Computed values

1. In6Te3Se2S (space group Cm): DFT-HSE06 (remark: doubtful: it includes the strain energy of another functional's geometry) alloy formation enthalpy from the Cm parent compounds In6Se5S and In6Te5S 6.067 meV/atom
2. In6Te4SeS (space group Cm): DFT-HSE06 (remark: doubtful: it includes the strain energy of another functional's geometry) alloy formation enthalpy from the Cm parent compounds In6Se5S and In6Te5S 5.042 meV/atom